| Formula | Space group | Functional | Remark | Result |
|---|---|---|---|---|
| TiTa2W8 | #12 | EAM (force field) | - | G_H 123.3 GPa; E_VRH 318.4 GPa; polycrystalline Poisson's ratio ν (Hill average) 0.291; longitudinal sound velocity v_l (polycrystalline) 4.909 km/s; transverse elastic wave velocity in the polycrystal 2.665 km/s; θ_D from elastic constants 348.8 K |
| Zr8Sn | #139 | MACE-MPA-0 (machine-learned potential) | - | G_H 28.56 GPa; E_VRH 77.83 GPa; elastic stiffness coefficient c11 128.3 GPa; elastic stiffness coefficient c12 61.26 GPa; elastic stiffness coefficient c13 90.10 GPa; elastic stiffness coefficient c33 114.1 GPa |
| SrAgO2 | #123 | MACE-MPA-0 (machine-learned potential) | - | G_H 40.77 GPa; E_VRH 104.9 GPa; elastic stiffness coefficient c11 214.2 GPa; elastic stiffness coefficient c12 78.99 GPa; elastic stiffness coefficient c13 20.58 GPa; elastic stiffness coefficient c33 120.7 GPa |
| LaCu3 | #194 | PET-OMat-S (machine-learned potential) | - | G_H 16.29 GPa; E_VRH 45.49 GPa; elastic stiffness coefficient c11 84.85 GPa; elastic stiffness coefficient c12 72.03 GPa; elastic stiffness coefficient c13 57.85 GPa; elastic stiffness coefficient c33 117.7 GPa |
| Ag7PdAl | #44 | EAM (force field) | - | G_H 33.42 GPa; E_VRH 90.54 GPa; highest Γ-point phonon frequency of the simulation cell 226.1 cm^-1; alloy formation enthalpy from the I4/mmm parent compounds Pd8Al and Ag8Al 23.80 meV/atom; polycrystalline Poisson's ratio ν (Hill average) 0.355; longitudinal sound velocity v_l (polycrystalline) 3.882 km/s |
| Pt2Ni3Cu5 | #187 | EAM (force field) | - | G_H 45.74 GPa; E_VRH 124.1 GPa; elastic stiffness coefficient c11 229.4 GPa; elastic stiffness coefficient c12 138.1 GPa; elastic stiffness coefficient c13 85.81 GPa; elastic stiffness coefficient c33 226.1 GPa |
| Sr2Mn2SnO8 | #12 | PBEsol | - | G_H 47.82 GPa; E_VRH 127.4 GPa; maximum local spin moment 2.501 μB; polycrystalline Poisson's ratio ν (Hill average) 0.332; longitudinal sound velocity v_l (polycrystalline) 6.069 km/s; transverse elastic wave velocity in the polycrystal 3.044 km/s |
| CsRbOsO4 | #82 | r2SCAN | - | G_H 2.93 GPa; E_VRH 8.27 GPa; alloy formation enthalpy from the I-42m parent compounds Rb2OsO4 and Cs2OsO4 0.710 meV/atom; polycrystalline Poisson's ratio ν (Hill average) 0.412; longitudinal sound velocity v_l (polycrystalline) 2.163 km/s; transverse elastic wave velocity in the polycrystal 0.838 km/s |
| ordered K1.5Na0.5O | #164 | SevenNet-0+D3(BJ) (machine-learned potential) | doubtful: it relaxed to a cell whose proportions differ from the given one's by over 8% | G_H 6.98 GPa; E_VRH 18.09 GPa; elastic stiffness coefficient c11 40.07 GPa; elastic stiffness coefficient c12 11.67 GPa; elastic stiffness coefficient c13 6.16 GPa; elastic stiffness coefficient c33 17.54 GPa |
| Co12Cu3Pd | #187 | PET-OMat-S (machine-learned potential) | - | G_H 74.79 GPa; E_VRH 196.2 GPa; elastic stiffness coefficient c11 296.3 GPa; elastic stiffness coefficient c12 141.5 GPa; elastic stiffness coefficient c13 94.78 GPa; elastic stiffness coefficient c33 311.0 GPa |
| HfNb2Ir9 | #164 | SevenNet-0 (machine-learned potential) | - | G_H 60.51 GPa; E_VRH 169.9 GPa; highest Γ-point phonon frequency of the simulation cell 156.5 cm^-1; alloy formation enthalpy from the Pm-3m parent compounds NbIr3 and HfIr3 -9.329 meV/atom; polycrystalline Poisson's ratio ν (Hill average) 0.404; longitudinal sound velocity v_l (polycrystalline) 4.455 km/s |
| CdHg2SSe2 | Cmc21 | PET-OMAD-S (machine-learned potential) | - | G_H 13.79 GPa; E_VRH 38.07 GPa; polycrystalline Poisson's ratio ν (Hill average) 0.380; longitudinal sound velocity v_l (polycrystalline) 3.167 km/s; transverse elastic wave velocity in the polycrystal 1.392 km/s; θ_D from elastic constants 155.3 K |
| ordered CsLiCd0.5Hg0.5Se2 | #21 | PET-OMAD-S (machine-learned potential) | - | G_H 14.08 GPa; E_VRH 35.21 GPa; highest Γ-point phonon frequency of the simulation cell 314.9 cm^-1; alloy formation enthalpy from the I-4m2 parent compounds CsLiHgSe2 and CsLiCdSe2 0.821 meV/atom; polycrystalline Poisson's ratio ν (Hill average) 0.250; longitudinal sound velocity v_l (polycrystalline) 2.768 km/s |
| CuAg3Cd2Ge2S2Te6 | #1 | MACE-MPA-0 (machine-learned potential) | - | G_H 12.08 GPa; E_VRH 32.79 GPa; highest Γ-point phonon frequency of the simulation cell 287.9 cm^-1; alloy formation enthalpy from the Cm parent compounds Cu2CdGeSTe3 and Ag2CdGeSTe3 2.547 meV/atom; polycrystalline Poisson's ratio ν (Hill average) 0.358; longitudinal sound velocity v_l (polycrystalline) 3.144 km/s |
| Hf6PtP2 | #189 | MACE-MPA-0 (machine-learned potential) | - | G_H 62.02 GPa; E_VRH 163.7 GPa; elastic stiffness coefficient c11 220.6 GPa; elastic stiffness coefficient c12 124.7 GPa; elastic stiffness coefficient c13 114.6 GPa; elastic stiffness coefficient c33 215.5 GPa |
| SrCaZrPbO6 | #146 | PBEsol | - | G_H 61.83 GPa; E_VRH 160.6 GPa; elastic stiffness coefficient c11 242.6 GPa; elastic stiffness coefficient c12 115.8 GPa; elastic stiffness coefficient c13 85.82 GPa; elastic stiffness coefficient c33 168.2 GPa |